First-principles data

compound, case, functional, remark, "EB(Co 2p3/2) (EF = 0, calibrated to one experimental line) [eV]"
uncovered (0001) face of cobalt, "surface Co atom (bonded to 9 Co, and to I of the adsorbate; level with the adsorbate-free surface's top heavy atom; one of 10 alike) beside reacted SiI4 (split into Si (on Co) and 4 × I (on Co)), coverage 1.19 per nm²", PBEsol ΔSCF on r2SCAN+rVV10 geometries, "its lab check passed, but had no case like this; its calibration, in a metal, may not carry over; other products may be lower; about the mean of a spin-split line", 778.16